Relaxed structures from a DFT study of these cases:
- C on O's site with added H near the interface of amorphous Al2O3 on amorphous InGaZn4O7
- C on O's site near the interface of amorphous Al2O3 on amorphous InGaZn4O7

They can include metastable forms and reference structures, such as a clean host or a free molecule. Learned potentials proposed many of the starting structures, and made any amorphous part.

A periodic cell (Al52CGa11HIn11O154Zn44, charge +2, net moment 1 μB), relaxed in r2SCAN:
274
Lattice="11 0 0 0 11 0 0 0 25.5228" pbc="T T T"
Zn 0.574 1.338 0.101
O 5.594 3.967 0.086
Al 10.677 4.613 0.324
O 8.567 7.657 0.326
Zn 2.294 6.973 0.366
Zn 10.571 7.916 0.43
Zn 5.098 8.595 0.376
In 7.403 5.735 0.466
Ga 6.663 0.5 0.559
O 7.045 9.727 0.644
O 3.242 8.847 0.757
Zn 8.665 2.404 1.359
O 3.041 5.595 1.421
O 6.015 7.143 1.408
O 4.033 1.91 1.642
O 10.436 1.584 1.75
O 7.824 4.128 1.936
In 5.748 3.246 2.126
O 10.806 4.545 2.128
O 0.958 7.603 2.073
O 6.887 1.452 2.166
In 7.737 8.442 2.185
Zn 4.511 6.413 2.441
Zn 1.411 5.686 2.59
Zn 2.489 8.913 2.588
Zn 10.738 10.878 2.606
Ga 3.099 0.943 2.932
O 9.611 9.329 2.922
O 1.689 10.67 2.947
Zn 0.379 2.77 3.075
O 4.884 4.696 3.328
O 8.123 6.8 3.461
In 9.002 4.827 3.642
Zn 10.742 7.825 3.583
O 3.836 7.862 3.577
O 4.401 10.811 3.593
O 2.176 2.379 3.722
O 7.063 9.693 3.74
Zn 6.289 0.595 3.834
O 2.144 5.438 4.415
Zn 5.247 8.972 4.393
O 10.376 0.254 4.648
Ga 8.765 10.205 4.581
O 5.081 2.15 4.747
O 10.326 3.369 4.656
In 3.465 3.718 4.726
Zn 5.867 5.579 4.84
O 10.305 6.293 4.782
O 7.37 4.324 4.853
O 1.071 8.468 4.929
Zn 1.145 10.422 4.971
Zn 2.717 7.284 5.088
Ga 7.979 7.326 5.244
O 7.806 0.665 5.419
O 6.147 7.38 5.449
Zn 4.263 0.51 5.527
In 0.535 4.838 5.668
Zn 9.62 1.76 5.755
O 8.987 8.781 5.778
O 5.204 9.92 6.124
O 2.474 0.192 6.169
In 6.431 3.093 6.203
O 4.74 4.559 6.168
O 1.883 3.499 6.613
In 10.823 7.901 6.593
O 8.411 6.148 6.693
H 8.684 4.006 6.774
O 3.375 7.783 6.829
Zn 6.758 10.85 6.915
Zn 1.559 1.587 7.054
O 8.701 3.079 7.065
Zn 5.354 8.262 7.233
O 0.813 6.123 7.376
Zn 2.777 9.594 7.427
O 10.714 1.327 7.518
O 5.834 1.539 7.463
O 0.849 9.285 7.684
C 8.929 6.584 7.837
Zn 4.807 5.162 7.995
O 6.513 4.194 8.322
Zn 2.493 6.847 8.254
O 6.745 9.641 8.427
Ga 2.006 3.854 8.46
O 5.599 6.848 8.543
Zn 4.243 1.141 8.591
Zn 9.93 2.706 8.618
Zn 0.085 10.736 8.616
O 2.557 2.119 8.864
Zn 10.401 5.746 8.872
In 8.411 8.518 8.911
O 3.877 10.274 8.893
Zn 6.739 2.458 9.038
Zn 7.329 5.77 9.025
O 3.175 5.082 9.107
O 0.309 3.985 9.307
O 9.498 10.153 9.649
O 2.534 7.669 9.949
O 8.526 2.185 9.968
O 5.545 1.35 10.104
Zn 5.77 10.249 10.113
O 1.213 10.959 10.207
O 10.56 6.895 10.429
O 7.555 7.174 10.414
Zn 5.5 7.364 10.394
Ga 8.607 0.41 10.733
In 2.892 9.634 10.697
In 2.095 1.697 10.985
Ga 1.202 7.249 11.114
Zn 3.498 5.103 11.228
Zn 0.351 4.441 11.348
O 4.824 8.922 11.3
Ga 8.268 3.387 11.437
O 6.503 3.799 11.4
Zn 10.81 10.001 11.381
O 7.198 10.556 11.409
O 3.606 3.186 11.534
Ga 5.25 2.392 11.553
O 9.447 4.739 11.639
Zn 8.986 7.078 11.716
O 3.4 0.333 11.913
O 9.941 0.62 11.939
O 4.97 6.166 11.915
O 1.224 8.841 12.023
O 1.728 5.705 12.054
O 0.739 2.739 12.172
O 9.429 8.792 12.601
Zn 6.438 5.305 12.796
O 8.37 2.408 13.008
Zn 4.755 7.857 13.002
Zn 7.728 9.653 13.019
Ga 10.217 2 13.156
O 5.53 1.6 13.267
Al 4.023 0.489 13.526
O 8.042 6.271 13.505
Zn 9.675 5.274 13.659
Zn 0.032 8.612 13.661
O 3.002 7.501 13.838
Al 1.977 6.042 13.983
Zn 1.593 2.672 14.14
O 0.158 6.661 14.097
O 6.403 8.353 14.079
Zn 4.294 3.219 14.192
O 2.731 4.405 14.22
Ga 7.017 2.344 14.252
O 10.425 3.689 14.339
O 6.209 4.073 14.346
O 0.231 1.192 14.383
O 4.229 9.924 14.37
O 3.153 1.612 14.461
O 7.215 10.696 14.618
Al 7.623 7.309 14.931
O 1.25 9.587 14.852
Al 2.86 8.85 14.956
Al 5.815 9.768 15.262
Al 0.379 10.973 15.563
O 9.143 7.788 15.785
O 7.782 1.882 15.852
O 1.705 6 15.87
Al 8.135 0.175 16.026
O 4.315 5.711 15.988
Al 0.067 6.746 15.956
O 9.713 10.402 15.959
Al 10.71 3.765 16.072
Al 2.871 4.514 16.119
Al 5.881 4.789 16.073
O 1.448 3.268 16.225
O 4.646 3.258 16.191
O 6.825 6.385 16.173
O 10.059 5.4 16.518
O 5.335 0.152 16.565
O 3.198 8.356 16.601
O 6.446 8.908 16.686
O 7.367 4.166 17.021
Al 9.744 8.951 16.982
O 0.887 0.541 17.064
Al 4.847 1.781 17.129
O 0.335 8.167 17.064
O 9.831 2.873 17.245
Al 3.566 6.519 17.43
Al 1.615 2.005 17.5
Al 8.566 5.343 17.54
Al 7.944 2.544 17.578
O 7.741 0.007 17.765
Al 6.457 7.454 17.773
Al 1.916 8.628 17.834
O 3.279 1.535 17.929
O 3.019 4.77 17.887
Al 6.089 10.241 17.985
O 6.168 2.316 18.247
O 5.082 6.51 18.413
O 7.824 6.61 18.535
O 2.459 7.199 18.644
O 9.487 9.428 18.676
O 2.212 10.03 18.828
O 1.098 2.945 18.905
O 8.795 1.904 19.123
Al 10.21 3.067 19.1
O 9.201 4.581 19.097
O 5.962 8.801 19.052
Al 3.32 0.339 19.236
O 5.078 0.109 19.332
Al 8.944 0.139 19.261
Al 2.498 4.187 19.435
Al 5.739 3.112 19.742
O 3.93 3.136 20.062
O 6.48 4.7 20.074
O 1.157 5.288 20.075
Al 8.209 5.63 20.145
Al 5.222 5.945 20.084
Al 10.01 8.52 20.081
O 0.735 8.404 20.152
O 10.683 0.234 20.279
Al 2.039 6.963 20.338
Al 1.2 10.135 20.422
O 9.323 7.019 20.474
O 3.593 5.615 20.632
Al 5.034 8.672 20.558
O 7.759 10.802 20.583
O 2.456 0.43 20.793
Al 6.102 0.354 20.857
O 10.548 3.009 20.949
O 3.309 8.372 20.977
O 5.854 2.065 21.159
O 5.878 7.193 21.179
Al 0.607 4.33 21.411
Al 10.752 1.41 21.684
O 9.536 9.189 21.683
O 5.32 9.987 21.679
Al 4.165 2.641 21.818
O 2.231 3.724 22.037
O 8.416 5.531 22.013
O 1.846 6.655 22.138
Al 9.047 7.282 22.207
Al 8.4 10.466 22.262
O 0.977 10.056 22.376
Al 3.308 5.367 22.487
Al 2.362 0.315 22.589
O 9.259 1.097 22.565
Al 2.974 8.098 22.745
O 3.951 1.164 22.804
O 4.703 4.09 22.756
O 6.854 0.315 23.025
O 1.068 1.609 22.971
O 10.847 4.787 22.958
Al 5.978 7.261 23.048
O 7.67 7.908 23.069
O 4.219 6.867 23.152
Al 9.018 4.537 23.288
O 10.448 7.487 23.304
O 7.588 3.356 23.352
Al 10.628 9.309 23.381
Al 5.1 10.572 23.401
O 3.287 9.852 23.5
Al 7.915 1.643 23.568
Al 0.848 6.365 23.657
Al 1.656 3.291 23.771
Al 6.059 4.193 23.862
O 8.973 9.92 23.951
O 2.303 5.11 24.067
O 6.506 5.863 24.08
O 5.8 8.874 24.126
O 1.945 7.88 24.232
Al 7.726 8.856 24.618
O 3.047 2.773 24.748
Al 2.147 9.582 25.009
O 5.093 0.418 25.098
O 0.419 3.195 25.116
O 9.086 4.754 25.061
O 0.316 9.563 25.108
O 8.003 1.496 25.304
O 0.373 6.161 25.429
O 2.214 0.336 25.51
Al 3.657 1.369 25.511
Zn 3.594 4.431 25.516

A periodic cell (Al52CGa11HIn11O154Zn44, charge +2, net moment 1 μB), relaxed in r2SCAN:
274
Lattice="11 0 0 0 11 0 0 0 25.5228" pbc="T T T"
Al 3.641 1.347 0.015
Zn 3.594 4.416 0
Zn 0.561 1.327 0.131
O 5.607 3.968 0.117
Al 10.676 4.588 0.291
O 8.556 7.63 0.32
Zn 5.086 8.618 0.344
Zn 2.289 6.949 0.353
Zn 10.555 7.91 0.438
Ga 6.675 0.483 0.514
In 7.35 5.699 0.475
O 7.038 9.708 0.616
O 3.232 8.837 0.752
Zn 8.648 2.35 1.387
O 3.037 5.581 1.431
O 5.988 7.153 1.359
O 3.997 1.893 1.671
O 10.436 1.563 1.777
O 7.791 4.083 2.026
O 6.897 1.423 2.117
O 10.829 4.511 2.095
O 0.946 7.61 2.079
In 5.698 3.199 2.195
In 7.708 8.411 2.167
Zn 4.496 6.464 2.398
Zn 1.392 5.701 2.583
Zn 2.475 8.902 2.576
Zn 10.778 10.862 2.644
O 9.592 9.327 2.891
Ga 3.084 0.939 3
O 1.713 10.648 3.006
Zn 0.328 2.731 3.146
O 4.959 4.802 3.367
In 9.114 4.898 3.462
O 7.976 6.738 3.451
O 3.831 7.883 3.6
Zn 10.755 7.883 3.623
O 2.16 2.404 3.748
O 7.031 9.659 3.711
O 4.451 10.908 3.69
Zn 6.357 0.587 3.792
O 2.121 5.477 4.412
Zn 5.205 9.044 4.419
O 5.306 2.349 4.542
Ga 8.755 10.189 4.521
O 10.284 6.238 4.618
O 10.38 0.236 4.669
O 10.198 3.373 4.695
In 3.438 3.787 4.671
Zn 5.63 5.815 4.867
O 1.007 8.469 5.009
Zn 2.652 7.331 5.098
Zn 1.166 10.431 5.111
Ga 8.025 7.304 5.241
O 7.77 0.59 5.398
O 6.182 7.472 5.514
Zn 4.428 0.685 5.586
O 7.637 4.733 5.562
In 0.488 4.894 5.661
O 9.004 8.774 5.698
Zn 9.572 1.699 5.792
O 2.598 0.367 6.075
O 4.722 4.604 6.151
O 5.081 9.894 6.199
In 6.311 3.109 6.253
C 8.271 5.617 6.304
O 1.857 3.603 6.635
O 3.404 7.763 6.819
In 10.795 8.185 6.798
Zn 6.728 10.777 6.897
Zn 1.594 1.664 6.964
O 5.575 1.451 7.281
O 8.332 2.601 7.259
H 8.514 3.566 7.297
O 0.723 6.27 7.325
Zn 5.415 8.217 7.265
Zn 3.048 9.705 7.289
O 8.841 5.229 7.373
O 10.768 1.403 7.489
O 1.06 9.642 7.484
Zn 4.659 5.117 8.015
Zn 2.471 6.901 8.226
O 6.355 4.098 8.352
O 6.833 9.547 8.392
Ga 1.911 3.877 8.492
Zn 4.178 1.206 8.648
O 5.523 6.774 8.566
Zn 0.179 10.825 8.66
Zn 10.009 2.572 8.758
Zn 10.445 5.945 8.768
In 8.637 8.521 8.794
O 2.495 2.166 8.915
Zn 6.892 2.329 8.903
O 3.954 10.309 8.939
O 3.065 5.124 9.141
Zn 7.098 5.63 9.144
O 0.19 4.075 9.264
O 9.562 10.258 9.671
O 2.459 7.742 9.903
O 5.635 1.389 10.02
Zn 5.794 10.232 10.045
O 8.588 2.192 10.069
O 7.661 7.081 10.218
O 1.228 0.002 10.288
O 10.57 6.857 10.425
Zn 5.537 7.397 10.385
In 2.905 9.657 10.687
Ga 8.616 0.402 10.806
In 2.129 1.737 11.048
Ga 1.208 7.261 11.126
Zn 3.499 5.117 11.245
Zn 0.316 4.494 11.319
O 4.835 8.913 11.291
O 6.527 3.859 11.38
Zn 10.821 10.02 11.405
O 7.176 10.531 11.391
Ga 5.318 2.409 11.492
O 3.667 3.203 11.546
Ga 8.284 3.434 11.473
O 9.43 4.81 11.678
Zn 8.963 7.026 11.684
O 3.483 0.353 11.863
O 4.991 6.183 11.894
O 1.218 8.842 12.041
O 9.876 0.539 12.106
O 0.684 2.767 12.131
O 1.734 5.719 12.059
O 9.398 8.731 12.573
Zn 6.427 5.315 12.822
O 8.384 2.463 13.037
Zn 4.749 7.865 12.999
Zn 7.725 9.643 13.015
O 5.576 1.61 13.22
Ga 10.22 2.014 13.186
Al 4.073 0.504 13.488
O 8.022 6.276 13.521
Zn 9.668 5.298 13.704
Zn 10.995 8.604 13.662
O 3.005 7.508 13.842
Al 1.983 6.05 14.002
Zn 4.3 3.238 14.142
O 0.169 6.665 14.123
O 6.387 8.356 14.078
Zn 1.594 2.7 14.158
O 2.729 4.412 14.219
Ga 7.017 2.348 14.256
O 6.197 4.074 14.35
O 0.264 1.229 14.405
O 3.169 1.634 14.38
O 10.446 3.713 14.354
O 4.225 9.941 14.353
O 7.21 10.693 14.611
O 1.234 9.593 14.835
Al 7.606 7.323 14.941
Al 2.85 8.871 14.944
Al 5.804 9.772 15.258
Al 0.38 10.981 15.56
O 9.125 7.804 15.784
O 7.782 1.881 15.851
O 1.726 5.996 15.893
O 9.712 10.412 15.947
Al 8.129 0.173 16.02
O 4.316 5.708 15.987
Al 0.093 6.742 15.978
Al 10.723 3.775 16.088
Al 2.901 4.486 16.129
Al 5.879 4.792 16.075
O 1.459 3.264 16.235
O 4.616 3.255 16.175
O 6.819 6.387 16.179
O 10.064 5.411 16.531
O 5.33 0.157 16.555
O 3.189 8.371 16.588
O 6.43 8.908 16.681
O 7.368 4.167 17.008
Al 9.742 8.96 16.974
O 0.889 0.531 17.067
Al 4.839 1.784 17.123
O 0.333 8.177 17.058
O 9.835 2.874 17.245
Al 3.548 6.513 17.421
Al 1.607 1.998 17.512
Al 8.558 5.35 17.539
Al 7.945 2.548 17.574
O 7.737 0 17.758
Al 6.443 7.458 17.775
Al 1.916 8.634 17.829
O 3.275 1.532 17.926
O 3.029 4.758 17.898
Al 6.083 10.243 17.98
O 6.163 2.324 18.232
O 5.066 6.517 18.409
O 7.809 6.609 18.538
O 2.444 7.197 18.633
O 9.484 9.426 18.669
O 2.215 10.028 18.828
O 1.091 2.941 18.911
O 5.954 8.804 19.048
O 8.79 1.899 19.115
Al 10.204 3.066 19.105
O 9.184 4.574 19.092
Al 3.32 0.339 19.237
O 5.08 0.118 19.322
Al 8.943 0.135 19.256
Al 2.495 4.186 19.45
Al 5.733 3.106 19.733
O 3.926 3.118 20.066
O 6.466 4.695 20.064
O 1.14 5.286 20.071
Al 8.196 5.625 20.143
Al 5.207 5.938 20.075
O 0.729 8.4 20.143
Al 10.003 8.51 20.072
O 10.681 0.234 20.269
Al 2.024 6.959 20.331
Al 1.194 10.131 20.417
O 9.326 7.004 20.466
O 3.58 5.597 20.624
Al 5.025 8.662 20.553
O 7.757 10.794 20.574
O 2.452 0.423 20.788
Al 6.103 0.347 20.851
O 10.537 3.011 20.951
O 3.301 8.357 20.971
O 5.865 2.061 21.15
O 5.867 7.184 21.169
Al 0.586 4.339 21.417
Al 10.753 1.407 21.677
O 9.527 9.178 21.67
O 5.309 9.985 21.663
Al 4.183 2.621 21.813
O 2.209 3.732 22.035
O 8.4 5.525 22.005
O 1.835 6.642 22.135
Al 9.043 7.274 22.198
Al 8.396 10.457 22.253
O 0.968 10.048 22.367
Al 3.293 5.351 22.485
Al 2.359 0.303 22.583
O 9.258 1.085 22.551
Al 2.967 8.083 22.74
O 3.954 1.147 22.788
O 4.69 4.071 22.76
O 6.848 0.312 23.013
O 1.075 1.6 22.954
O 10.816 4.798 22.962
Al 5.97 7.244 23.038
O 4.21 6.85 23.142
O 7.664 7.888 23.06
O 7.572 3.348 23.345
Al 8.989 4.541 23.296
O 10.441 7.482 23.296
Al 10.62 9.3 23.376
Al 5.089 10.567 23.387
O 3.275 9.841 23.493
Al 7.917 1.638 23.552
Al 0.834 6.358 23.654
Al 1.667 3.263 23.767
Al 6.043 4.174 23.87
O 8.964 9.905 23.939
O 2.296 5.095 24.073
O 6.498 5.843 24.067
O 5.789 8.868 24.095
O 1.94 7.866 24.227
Al 7.724 8.832 24.608
O 3.059 2.753 24.751
Al 2.133 9.569 25.003
O 5.078 0.405 25.094
O 0.415 3.17 25.092
O 9.058 4.726 25.082
O 0.305 9.546 25.1
O 8.023 1.486 25.283
O 0.36 6.151 25.427
O 2.198 0.321 25.509

A periodic cell (Al52CGa11HIn11O154Zn44, charge +1), relaxed in r2SCAN:
274
Lattice="11 0 0 0 11 0 0 0 25.5228" pbc="T T T"
O 2.178 0.296 0.024
Zn 3.57 4.378 0.018
Al 3.614 1.331 0.059
O 5.499 3.852 0.129
Zn 0.539 1.29 0.173
O 8.591 7.788 0.187
Al 10.687 4.567 0.321
Zn 2.317 6.927 0.307
Zn 10.544 7.887 0.447
Zn 5.108 8.641 0.393
Ga 6.649 0.494 0.481
In 7.586 5.849 0.644
O 7.019 9.731 0.613
O 3.214 8.809 0.771
Zn 8.646 2.275 1.403
O 3.022 5.593 1.427
O 6.021 7.219 1.448
O 3.981 1.827 1.718
O 10.439 1.495 1.833
O 7.763 3.94 2.017
O 6.862 1.388 2.08
O 10.864 4.444 2.112
O 0.869 7.596 2.112
In 5.688 3.179 2.19
In 7.776 8.456 2.173
Zn 4.493 6.49 2.383
Zn 1.367 5.69 2.536
O 8.634 6.555 2.495
Zn 2.409 8.853 2.604
Zn 10.807 10.851 2.821
Ga 3.118 0.909 3.095
Zn 0.395 2.741 3.11
O 9.57 9.336 3.098
O 1.746 10.626 3.087
O 4.874 4.791 3.289
In 8.996 4.777 3.534
Zn 10.561 7.678 3.599
O 3.859 7.902 3.616
O 7.027 9.683 3.69
Zn 6.361 0.639 3.78
O 2.188 2.392 3.788
O 4.488 10.895 3.807
O 2.002 5.446 4.401
Zn 5.305 9.018 4.413
O 5.295 2.408 4.498
Ga 8.687 10.242 4.601
O 10.286 3.354 4.664
In 3.439 3.804 4.689
Zn 5.802 5.678 4.721
O 10.419 0.18 4.803
O 9.96 6.227 4.902
O 0.985 8.377 4.886
Zn 2.643 7.265 5.028
O 7.773 0.826 5.237
O 7.572 4.81 5.17
Zn 1.212 10.351 5.231
O 6.48 7.265 5.412
Zn 4.567 0.676 5.661
In 0.412 4.874 5.704
Zn 9.612 1.742 5.769
Ga 8.269 6.509 6.049
O 2.709 0.372 6.098
In 6.471 3.21 6.138
O 4.714 4.635 6.113
O 8.396 9.477 6.267
O 5.264 9.786 6.29
O 1.833 3.581 6.618
O 3.406 7.719 6.74
In 10.974 8.088 6.741
C 8.81 8.26 6.845
Zn 5.406 7.91 6.931
Zn 6.892 10.775 6.944
Zn 1.621 1.629 6.965
O 8.528 2.87 7.138
O 5.652 1.514 7.197
H 8.643 3.865 7.193
Zn 3.202 9.676 7.292
O 0.809 6.199 7.374
O 1.185 9.625 7.384
O 10.804 1.354 7.512
O 8.861 5.47 7.646
Zn 4.738 5.061 8.005
Zn 2.551 6.852 8.205
O 6.385 4.077 8.27
Ga 1.954 3.873 8.463
O 5.604 6.795 8.484
Zn 4.236 1.21 8.571
Zn 0.247 10.754 8.61
Zn 9.969 2.619 8.659
Zn 6.847 2.303 8.838
Zn 7.314 5.711 8.834
Zn 10.389 5.806 8.769
O 2.564 2.17 8.875
In 8.383 8.654 8.935
O 4.019 10.322 8.944
O 7.259 10.495 8.851
O 3.134 5.104 9.118
O 0.266 4.004 9.282
O 9.749 10.054 9.707
O 8.536 2.17 9.949
O 2.448 7.736 9.854
O 5.557 1.474 10.035
O 7.611 7.136 10.239
Zn 5.743 10.388 10.22
O 1.302 10.992 10.235
O 10.516 6.932 10.305
Zn 5.558 7.352 10.342
Ga 8.532 0.282 10.515
In 2.926 9.633 10.663
In 2.183 1.723 10.997
Ga 1.151 7.268 11.041
Zn 3.487 5.135 11.234
Zn 0.344 4.432 11.303
O 4.846 8.881 11.257
Ga 8.296 3.37 11.397
O 6.552 3.857 11.396
Zn 10.86 10.072 11.408
Ga 5.311 2.467 11.515
O 7.184 10.62 11.52
O 3.646 3.228 11.577
O 9.449 4.765 11.6
Zn 8.967 7.052 11.652
O 3.512 0.329 11.861
O 9.826 0.605 11.852
O 4.992 6.178 11.873
O 1.699 5.736 12.003
O 1.219 8.83 11.998
O 0.73 2.721 12.115
O 9.41 8.724 12.602
Zn 6.45 5.312 12.786
O 8.409 2.5 13.032
Zn 4.77 7.857 12.979
Zn 7.79 9.685 13.047
Ga 10.21 1.934 13.063
O 5.558 1.644 13.245
Al 4.065 0.509 13.496
O 8.05 6.26 13.491
Zn 9.68 5.247 13.631
Zn 0.029 8.591 13.63
O 3.013 7.503 13.824
Al 1.969 6.056 13.973
Zn 1.546 2.701 14.119
Zn 4.279 3.232 14.14
O 0.164 6.656 14.093
O 6.39 8.337 14.088
Ga 7.032 2.38 14.241
O 2.726 4.428 14.198
O 0.215 1.157 14.31
O 10.508 3.708 14.323
O 6.201 4.095 14.342
O 3.124 1.631 14.364
O 4.23 9.941 14.357
O 7.214 10.676 14.64
O 1.244 9.574 14.824
Al 7.627 7.302 14.915
Al 2.863 8.856 14.938
Al 5.808 9.753 15.262
Al 0.377 10.969 15.522
O 7.775 1.885 15.845
O 9.138 7.797 15.773
O 1.71 6 15.873
Al 0.071 6.745 15.947
Al 8.132 0.18 16.029
O 4.32 5.713 15.99
O 9.714 10.413 15.956
Al 10.724 3.785 16.063
Al 2.884 4.506 16.107
Al 5.88 4.793 16.061
O 4.622 3.249 16.16
O 1.46 3.268 16.212
O 6.846 6.382 16.179
O 10.053 5.411 16.517
O 5.324 0.152 16.562
O 3.191 8.357 16.586
O 6.405 8.899 16.7
O 0.909 0.546 17.009
O 7.361 4.167 17.006
Al 9.746 8.955 16.967
Al 4.844 1.783 17.119
O 0.334 8.168 17.051
O 9.839 2.88 17.223
Al 3.562 6.508 17.431
Al 1.62 2.005 17.483
Al 8.545 5.361 17.525
Al 7.949 2.556 17.565
Al 6.445 7.456 17.786
Al 1.915 8.621 17.824
O 7.731 10.989 17.759
O 3.28 1.538 17.926
O 3.023 4.757 17.886
Al 6.072 10.238 17.99
O 6.166 2.324 18.231
O 5.074 6.504 18.422
O 7.813 6.613 18.546
O 2.457 7.194 18.64
O 9.482 9.413 18.663
O 2.199 10.028 18.81
O 1.098 2.938 18.887
O 8.802 1.896 19.094
Al 10.213 3.07 19.083
O 9.178 4.569 19.077
O 5.952 8.799 19.069
Al 8.937 0.13 19.248
Al 3.312 0.333 19.23
O 5.072 0.12 19.327
Al 2.496 4.177 19.44
Al 5.735 3.104 19.733
O 3.932 3.127 20.078
O 6.474 4.691 20.064
O 1.15 5.278 20.069
Al 8.199 5.613 20.148
Al 5.212 5.931 20.095
O 0.732 8.391 20.135
Al 10.004 8.487 20.06
O 10.67 0.235 20.256
Al 2.037 6.949 20.34
Al 1.179 10.126 20.41
O 9.346 6.976 20.471
O 3.583 5.594 20.639
Al 5.033 8.647 20.578
O 7.74 10.802 20.557
O 2.438 0.411 20.776
Al 6.089 0.351 20.863
O 10.553 3.019 20.925
O 3.303 8.344 20.983
O 5.875 2.071 21.154
O 5.86 7.167 21.201
Al 0.592 4.342 21.422
O 9.511 9.175 21.64
Al 10.741 1.417 21.657
O 5.294 9.985 21.669
Al 4.208 2.643 21.838
O 8.372 5.54 22.026
O 2.212 3.731 22.053
O 1.835 6.627 22.143
Al 9.024 7.29 22.193
Al 8.399 10.478 22.223
O 0.953 10.046 22.353
O 9.229 1.126 22.506
Al 3.295 5.339 22.509
Al 2.347 0.304 22.57
Al 2.968 8.076 22.75
O 3.943 1.15 22.767
O 4.714 4.089 22.804
O 1.059 1.595 22.935
O 6.833 0.322 23.001
O 10.803 4.794 22.96
O 7.638 7.928 23.03
Al 5.974 7.229 23.1
O 4.208 6.839 23.173
Al 8.967 4.567 23.329
O 10.433 7.483 23.28
O 7.559 3.375 23.391
Al 10.616 9.301 23.376
Al 5.066 10.568 23.389
Al 7.902 1.656 23.54
O 3.255 9.845 23.496
Al 0.814 6.349 23.654
Al 1.639 3.238 23.776
O 8.969 9.953 23.891
Al 6.046 4.213 23.981
O 2.285 5.081 24.09
O 5.766 8.878 24.11
O 6.523 5.879 24.225
O 1.926 7.865 24.219
Al 7.715 8.897 24.571
O 3.001 2.714 24.779
Al 2.122 9.561 25.018
O 5.044 0.407 25.083
O 0.377 3.13 25.097
O 9.083 4.746 25.106
O 0.297 9.54 25.093
O 8.036 1.459 25.265
O 0.367 6.134 25.434
